RuO2 (ruthenium oxide) (No. 136), V_Ru–He complex by RPBE on rescaled r2SCAN geometries (remark: not checked against measurements; run without spin, though r2SCAN would give the crystal moments) => log10 of the vacancy concentration per host atom required to trap 50% of the He at 100 °C -21.9, log10 of the vacancy concentration per host atom required to trap 50% of the He at 400 °C -12.3, log10 of the vacancy concentration per host atom required to trap 50% of the He at 800 °C -7.9
intermetallic TiAl (No. 123), V_Ti–He complex by DFT (r2SCAN) (remark: not checked against measurements; run without spin, though r2SCAN would give the crystal moments) => log10 of the vacancy concentration per host atom required to trap 50% of the He at 100 °C -33.6, log10 of the vacancy concentration per host atom required to trap 50% of the He at 400 °C -18.7, log10 of the vacancy concentration per host atom required to trap 50% of the He at 800 °C -11.8